Calculated properties

| crystal | system | theory | remark | result |
|---|---|---|---|---|
| gas-phase dissociative ionization e⁻ + AlMe(NEtMe) → AlMe⁺ + NEtMe + 2 e⁻ | - | r²SCAN-D4//ωB97X-D3(BJ) | not checked against measurements | thermochemical threshold at 0 K 10.02 eV |
| wurtzite GaN with Y on 16.7% of the cation sites | (0001) film at -3% biaxial strain, one quasi-random Ga40Y8N48 cell, lowest unconstrained path found for polarization reversal in 48 formula units | HSE06 on r²SCAN+rVV10 geometries | not checked against measurements | ΔE_sw (switching barrier) 90.4 meV per formula unit |
| nitrided SiO2/Si(001) | O atom (bonded to 2 Si at 1.62 to 1.66 Å with an angle of 144°; 3.2 Å from the defect's centre; 1.7 Å into the amorphous SiO2 from the interface) at a Si dangling bond (backed by three Si, a model of the Pb1 centre) (charge -1; 0.3 Å into the Si from the interface) in a stack | PBEsol ΔSCF on HSE06 geometries | atoms' shifts narrowly missed their lab check; one small model of the interface | defect-induced shift in the O 1s binding energy of the same atom -0.73 eV; initial-state O 1s binding energy shift relative to the same atom in the defect-free structure -0.68 eV; O 1s ΔBE, final-state part (with defect minus without, same atom) -0.05 eV |
| amorphous InGaZnO4 with 6.9 OH groups/nm² | Si atom (in ClH2Si; bonded to 2 H and Cl, and to O of the surface) of reacted SiH2Cl2 (split into ClH2Si (on O) and Cl (on Ga)), areal coverage of 0.86 per square nanometer | HSE06 ΔSCF on r²SCAN+rVV10 geometries | not checked against measurements; one small patch, and a learned potential made the glass; the surface is metastable, as it has a lower form; other products may be lower | Si 2p3/2 CLS (reference: Si bonded to 2 H and 2 Cl in SiH2Cl2 gas) -2.03 eV |
| CaCu5-type YCu5 | - | r2SCAN | not checked against measurements | Y s-orbital share of the PDOS at E_F 3 %; Y p contribution to the projected density of states at the Fermi level 2 %; Y-d fraction of the projected DOS at the Fermi energy 27 %; Cu s-orbital share of the PDOS at E_F 22 %; Cu p contribution to the projected density of states at the Fermi level 17 %; Cu-d fraction of the projected DOS at the Fermi energy 29 % |
| single As_Mo defect on a site 0.7 Å under the stepped (321) surface of Mo | - | RPBE on rescaled rev-vdW-DF2 geometries | the same calculation in rev-vdW-DF2 missed its lab check on pure metals | formation energy of substitutional As at the Mo site relative to AsH3(g) − 3/2 H2(g) and Mo(s) -1.83 eV; energy change on moving the impurity to this site from an equivalent site 4.0 Å below the surface -2.02 eV |
| dimerized Si(100) (2×1) with a monolayer of Cl, one on each dimer atom | Br atom (bonded to Si of the surface) of reacted HfBr4 (split into Br3ClHf (with Cl from the slab, with no bond to the surface) and Br (on Si)), areal coverage of 0.85 per square nanometer | r²SCAN on r²SCAN+rVV10 geometries | other products may be lower | ground-state Bader charge of Br -0.64 e; net Bader charge of the core-ionized bromine atom, core-hole charge included 0.03 e; gain in QTAIM electron population of the adsorbate due to the core hole (exaggerates the charge transfer) 0.26 |
| pristine Cu(111) slab | gain peak (mostly the bend of CH bonded to two C; the lower in wavenumber of 2 such) in the infrared difference spectrum (after less before, reacting groups only, field normal to the surface, 20 cm-1 line width) of the step aniline → NHPh* + H* (aniline dissociates at a bond to H), 0.9 nm² per periodic cell | r²SCAN+rVV10 | such values missed their lab check in r2SCAN+rVV10; the product may have lower forms | ω_harm 1326 cm^-1 |
| the reaction Ti(CH3)(NH3)Cp2* → Ti(CH3)(NH2)Cp2* + H* on N/Ti-terminated TiN(100) | - | harmonic transition-state theory on r²SCAN+rVV10//rev-vdW-DF2 | the same calculation in rev-vdW-DF2 missed its lab check on barriers | log10(k_f/s⁻¹) at 200 °C 7.2; log10(k_f/s⁻¹) at 300 °C 8.1; log10(k_f/s⁻¹) at 400 °C 8.8; log10 of the reverse rate coefficient in s⁻¹ per surface site at 300 °C, for unit coverages of the reacting species 4.6 |
| gas-phase reaction Mg(iPr-fmd)2 → Mg(iPr-fmd) + iPr-fmd | iPr-fmd: N,N'-diisopropylformamidinato | PBE0-D3(BJ) | - | Mg-N bond length to the leaving ligand in the reactant 2.057 Å; sum of Wiberg-Mayer bond orders to the leaving ligand 0.37; q_Bader(leaving ligand) in the reactant -0.86 e; unrelaxed electronic dissociation energy 446 kJ/mol |
| Al-terminated Al3Ti(110) slab with Ni substituted at one Al site 1.1 Å below the surface | - | rev-vdW-DF2 | - | z(Ni) − z(top atoms of clean surface) -1.24 Å; displacement Δr of Ni from its nominal lattice site 0.13 Å; r(Ni–nearest Al) 2.66 Å; r(Ni–nearest Ti) 2.78 Å; q_Bader(Ni) -1.05 e; max. host atom displacement 0.19 Å |
| electron-impact fragmentation of S(OH)2 gas into the positive ion S(OH)⁺ and the negative ion OH⁻ | - | B2GP-PLYP-D3(BJ)//ωB97X-D3(BJ) | not checked against measurements | thermochemical threshold at 0 K 10.65 eV |